PBE0-D3(BJ) on r2SCAN+rVV10 geometries predicts that the reaction Si-F + HBr → Si-Br + HF of one molecule with one Si-F bond in fluorosilicate glass (SiOF) with 7 atomic percent fluorine (model composition Si₃₆F₈O₆₈) (at one 1.58 Å bond picked for a low transition state, with the attacked Si bonded to 1 F and 3 O, and the leaving F to 1 Si) (remark: the same calculation in r2SCAN+rVV10 missed its lab check on reaction energies; the glass is a bond-switching model) has a final-state energy relative to the free reactant molecule and pristine glass (by-product in the gas phase, negative if exoergic) of 0.37 eV.

r2SCAN+rVV10 gives rutile-phase TiO₂ containing 2 Al in place of Ti and 1 vacant O site per 8 formula units (one quasi-random cell, stress-free, space group Cm) (remark: not checked against measurements) a mean bond distance around Ti of 1.921 Å, a d_min of Ti bonds of 1.741 Å, an ECoN(Ti) of 5.3, a largest titanium shift from the ideal position of 0.33 Å, a mean bond distance around Al of 1.886 Å and a d_min of Al bonds of 1.807 Å.

ωB97X-D3(BJ) predicts that gaseous Zn(OH)(dmap) (name: (1-dimethylamino-2-propoxo)(hydroxo)zinc) has a Hirshfeld charge of the zinc atom of 0.52 e, a net Hirshfeld charge of the hydroxide ligand of -0.35 e and a Hirshfeld charge on the 1-dimethylamino-2-propoxo ligand of -0.17 e.

RPBE on rescaled r2SCAN geometries gives one additional C atom incorporated in an amorphous Ta₄N₅ matrix (mean over cells, without zero-point energy) (remark: not checked against measurements; the glass itself settled at a site, which makes this unsure; for H in metallic glasses such barriers are mostly above the measured ones; a learned potential made the glass) an activation barrier for diffusion of 3.10 eV.

r2SCAN molecular dynamics gives the recoil ejection of Al from the surface of pristine RuAl(110) (kick along the outward normal to the Al atom, which has 6 Al-Ru and 4 Al-Al bonds to the surface and lies 0.01 Å below the highest atom, 1.00 nm² cell at 0 K, one trajectory after a recoil of 7.821 eV) an E_kin,⊥ of the Al atom at 67.28 fs of 1.68 eV, an E_kin,⊥ of the Al atom at 80.96 fs of 1.29 eV and an E_kin,⊥ of the Al atom at 100.01 fs of 0.93 eV.

rev-vdW-DF2//r2SCAN+rVV10 predicts that the etch step (*Si)2(*SiH)SiF + HF(g) → (*Si)(*SiH)SiF2 + *SiH (HF breaking the Si-Si back bond; doped with As; As in place of a subsurface Si, two bonds from the site) on Si(100)-(2×1), with one H on each dimer atom (1.18 nm² cell) (remark: r2SCAN+rVV10 missed its lab check on barriers; a lower path may exist; a state is metallic, and so sensitive to the k-mesh; for very heavy doping, and the dopant's effect is uncertain by about 0.1 eV) has a reaction barrier measured from the adsorbed initial state of 1.53 eV, a TS energy relative to isolated reactants of 1.18 eV and an energy barrier for the reverse reaction of 1.81 eV.

detailed balance with unit sticking on optB88-vdW//rev-vdW-DF2 predicts that AlHI2 adsorbed on Al/Co-terminated CoAl(110) (remark: the same calculation in rev-vdW-DF2 missed its lab check on binding energies; an adsorbate has partly split; some starts fell apart, so it may be short-lived) has a log10 of the rate constant for desorption in s⁻¹ at 200 °C of -16.5, a log10 of the rate constant for desorption in s⁻¹ at 300 °C of -10.7 and a log10 of the rate constant for desorption in s⁻¹ at 400 °C of -6.6.

ωB97M-V//r2SCAN+rVV10 predicts that tetrakis(ethylmethylamido)hafnium adsorbed on a full inhibitor layer of bis(dimethylamino)dimethylsilane (bound by SiMe2(NMe2)2 + H* → SiC4H12N* + C2H7N; 1.7 per nm²) on amorphous HfO₂ with 6.7×10¹⁴ OH/cm² (1.19 nm² cell) (remark: not checked against measurements; one patch of a glass that a learned potential made) has a molecular ΔE_ads (negative for binding) of -1.18 eV.

HSE06 hybrid DFT predicts that Sc-substituted polar orthorhombic Hf₀.₅Zr₀.₅O₂ with Sc on 12.5% of cation sites and 3.12% of the O sites vacant to compensate it (stress-free, one quasi-random Hf14Zr14Sc4O62 cell) (remark: not checked against measurements) has a cell length a of 5.227 Å, a cell parameter b of 5.048 Å and a unit-cell dimension along the c axis of 5.089 Å.

ωB97M-V//r2SCAN+rVV10 predicts that InEt3 adsorbed on hydroxylated wurtzite ZnO(0001), with 5.6 bridging OH per nm² (coverage 0.92 per nm², intact) (remark: not checked against measurements; the slab has an unscreened polarization field; at best metastable, as a reacted form is lower in r2SCAN+rVV10; a bond of the surface opens) has an adsorption energy E_ads (negative = exothermic) of -1.82 eV.

ωB97M-V without VV10//ωB97X-D3(BJ) predicts that gaseous IrS3 (name: iridium trisulfide) (remark: spin-contaminated) has a molecular dipole moment of 0.60 D.

rev-vdW-DF2 on r2SCAN+rVV10 geometries gives one Pd atom on free-standing monolayer 1T-TiS2 with one S vacancy in the upper face (remark: not checked against measurements; assumes that the spin changes freely) a penetration barrier from above, relative to the landing site of 1.09 eV and a ΔE‡ for upward passage through the sheet, relative to the landing site on the lower face of 1.10 eV.